First-principles data

With DFT-PBEsol, we obtain for a (100) film of SnSb (≈15 Å thick, Sn → Si substitution at the outermost Sn sites) (remark: doubtful) a density of states N(E) averaged over approximately E_F ± 0.2 eV of 0.384 states/eV per atom.
With DFT-PBE, we obtain for the NaCl-type ScS(001) surface (10.3 Å thick layer) a density of states N(E) averaged over approximately E_F ± 0.2 eV of 0.639 states/eV per atom.
With DFT-PBE, we obtain for CoAuIn4 [R-3m] a density of states N(E) averaged over approximately E_F ± 0.2 eV of 0.601 states/eV per atom.
With DFT-PBEsol, we obtain for the TaVN(100) surface [P4/nmm] (7.6 Å thick layer) a density of states N(E) averaged over approximately E_F ± 0.2 eV of 0.749 states/eV per atom.
With DFT-PBE, we obtain for the (001) surface of Mn2CoO3 [Immm] (13.4 Å film) a density of states N(E) averaged over approximately E_F ± 0.2 eV of 0.637 states/eV per atom, a spin polarization near the Fermi level of -12.90 % and a maximum local spin moment of 4.489 Bohr magnetons.
Calculations on the CoNi2Si6(100) surface [Immm] (5.7 Å thick layer) with DFT (LDA) (remark: doubtful) yield a density of states N(E) averaged over approximately E_F ± 0.2 eV of 0.501 states/eV per atom.
With DFT-PBE, we obtain for the (111) surface of Mg3Cd [Pm-3m] (7.5 Å film) (remark: doubtful) a density of states N(E) averaged over approximately E_F ± 0.2 eV of 0.534 states/eV per atom.
With DFT-PBE, we obtain for a (110) film of NiPt (~8 Å slab cut parallel to {100} of the cubic parent structure, with Au occupying the outermost Pt sites) a density of states N(E) averaged over approximately E_F ± 0.2 eV of 1.439 states/eV per atom, a spin polarization near the Fermi level of -67.82 % and a maximum local spin moment of 0.688 Bohr magnetons.
With DFT-PBEsol, we obtain for the TiMoC(100) surface [I-4m2] (4.2 Å thick layer) a density of states N(E) averaged over approximately E_F ± 0.2 eV of 0.722 states/eV per atom.
Calculations on the Hf5NbC6(010) surface [C2/m] (4.9 Å thick layer) with DFT (r2SCAN) yield a density of states N(E) averaged over approximately E_F ± 0.2 eV of 0.427 states/eV per atom.
With DFT-PBE, we obtain for the Fe4Ni3(110) surface [C2/m] (7.9 Å thick layer) a density of states N(E) averaged over approximately E_F ± 0.2 eV of 1.056 states/eV per atom, a spin polarization near the Fermi level of -62.44 % and a maximum local spin moment of 2.740 Bohr magnetons.
Calculations on the (110) surface of B19 TiAu [Pmma] (7.3 Å film) with DFT-PBEsol yield a density of states N(E) averaged over approximately E_F ± 0.2 eV of 1.075 states/eV per atom, a spin polarization near the Fermi level of 25.82 % and a maximum local spin moment of 0.694 Bohr magnetons.